Computed values

crystal	system	theory	remark	NQCC C_Q for ¹⁷O [MHz]
a-InGaZnO (In:Ga:Zn = 3:2:1)	O atom (bonded to 1 In and 2 Ga; 3.11 Å from the defect) at interstitial H (charge -1; as H on metal; nearest metals Ga at 1.7 Å, Ga at 1.9 Å, Ga at 2.8 Å, Ga at 2.9 Å and In at 3.3 Å)	LAK on r2SCAN geometries	such values missed their lab check; a learned potential made the glass; usually not the lowest form at this charge	5.19
amorphous In-Zn oxide (In:Zn = 2:1)	O atom (bonded to 2 In and 2 Zn at 1.95 to 2.24 Å), defect-free, quenched sample 8	HSE06 on r2SCAN geometries	such values missed their lab check; a learned potential made the glass	1.93
a-InGaZnO (In:Ga:Zn = 1:2:1)	O atom (bonded to 2 Ga and 1 Zn; 3.63 Å from the defect) at interstitial H (charge -1; as a hydroxyl; nearest metals In at 2.5 Å, Zn at 2.6 Å, In at 2.7 Å, In at 2.7 Å and Zn at 2.8 Å)	HSE06 on r2SCAN geometries	such values missed their lab check; a learned potential made the glass; it may ionize in a larger cell; metals trap two of the electrons, and in HSE06 such forms are almost never as stable as charge +1; includes a lasting rearrangement of the glass	5.20
a-InGaZnO (In:Ga:Zn = 1:3:6)	O atom (bonded to 1 Ga and 3 Zn; 3.35 Å from the defect) at an O vacancy holding one H (charge +1; as H on metal; the missing O was bonded to 1 Ga and 3 Zn; nearest metals Zn at 1.8 Å, Zn at 1.8 Å, Zn at 2.7 Å, Zn at 2.9 Å and Ga at 2.9 Å)	LAK on r2SCAN geometries	such values missed their lab check; a learned potential made the glass; includes a lasting rearrangement of the glass; the sign means little, as η is near 1	-2.29